First-principles data

| Compound | Case | Theory | Remark | Result |
|---|---|---|---|---|
| O vacancy with added H near the interface of amorphous Al$_{2}$O$_{3}$ on β-Ga$_{2}$O$_{3}$($\bar{2}$01) | 3.3 Å into the β-Ga2O3 from interface 1 | r²SCAN | one site in one model; not checked against measurements | binding energy (positive if bound) relative to a free H atom (charge +1 before and after) 3.61 eV; binding energy (positive if bound) relative to a free H atom (Fermi level at mid-gap of β-Ga2O3) 2.85 eV; binding energy (positive if bound) relative to a free H atom (Fermi level at the CBM of β-Ga2O3) 2.58 eV |
| Pt on Si's site with added H near the interface of Si3N4 on Si(001) | 3.9 Å into the Si from interface 1 | HSE06 | one site in one model; not checked against measurements | binding energy (positive if bound) relative to a free H atom (Fermi level at the CBM of Si) 2.43 eV |